HgGaAlTeS$_{2}$Se in P1 by r²SCAN → average volume per atom 26.2 A^3/atom
Hf$_{2}$CO in P4/mmm by r2SCAN-L → average volume per atom 12.0 A^3/atom
La$_{3}$RhZn$_{2}$ in P4/mmm by HISS+SOC → average volume per atom 25.7 A^3/atom
Zn$_{2}$Si in Fm$\bar{3}$m, -1% biaxial strain in the (001) plane by PET-MAD-S 1.6 (machine-learned potential) → average volume per atom 16.8 A^3/atom
ordered HgS$_{0.5}$Te$_{0.5}$ in P3m1 by PBEsol+D3(BJ) → average volume per atom 28.9 A^3/atom
SrPt$_{3}$In$_{2}$ in P6/mmm by SCAN → average volume per atom 20.3 A^3/atom
ordered In$_{0.5}$Ga$_{0.5}$As$_{0.5}$Sb$_{0.5}$ in P$\bar{4}$m2 by PBEsol+D3 → average volume per atom 27.9 A^3/atom
Rb2K2BeAsP in R3m by PET-OMat-S (machine-learned potential) → average volume per atom 36.3 A^3/atom
BaHfP$_{2}$ in R$\bar{3}$m by LDA → average volume per atom 23.1 A^3/atom
Mg$_{3}$Y$_{2}$O$_{6}$ in R3m by r²SCAN → average volume per atom 13.7 A^3/atom
NbRu$_{2}$ in P6$_{3}$/mmc by LDA → average volume per atom 14.3 A^3/atom
Hf$_{8}$Rh$_{2}$AgAu in I4/mmm by PET-MAD-S 1.6 (machine-learned potential) → average volume per atom 19.5 A^3/atom
ZrSi2C3 in Imm2, -1.5% uniaxial strain along [010] by AM05 → average volume per atom 12.0 A^3/atom
Fr$_{2}$NbSeCl$_{5}$ in I4mm by HSE06 → average volume per atom 35.1 A^3/atom
ordered Cs$_{0.25}$Rb$_{0.25}$K$_{0.5}$I in P2/m, at 1 GPa by LDA → average volume per atom 41.6 A^3/atom
RuCu$_{2}$ in P$\bar{3}$m1 by PET-MAD-S 1.6 (machine-learned potential) → average volume per atom 12.4 A^3/atom
ordered Mg$_{0.5}$Zn$_{0.5}$Cu$_{2}$ in F$\bar{4}$3m by PET-OMat-S (machine-learned potential) → average volume per atom 13.8 A^3/atom
MnPd$_{2}$Pb in Fm$\bar{3}$m by optB86b-vdW → average volume per atom 17.0 A^3/atom
KS$_{8}$ in I$\bar{4}$m2 by SevenNet-0 (machine-learned potential) (remark: doubtful: it relaxed to a cell whose proportions differ from the given one's by over 8%) → average volume per atom 33.1 A^3/atom
ZrW$_{2}$Si$_{2}$ in P4/mbm by HSE06 → average volume per atom 15.5 A^3/atom
Sr$_{3}$CuAg$_{2}$As$_{3}$ in R32 by r²SCAN → average volume per atom 24.4 A^3/atom
Ca$_{6}$Se$_{3}$O$_{2}$ in C2/m, -1% biaxial strain in the (001) plane by r²SCAN → average volume per atom 22.4 A^3/atom
AlIn3P4 in Cm by PBEsol → average volume per atom 24.0 A^3/atom
Be$_{3}$Hg$_{2}$ZnTe$_{6}$ in P3m1 by HSE06 → average volume per atom 27.5 A^3/atom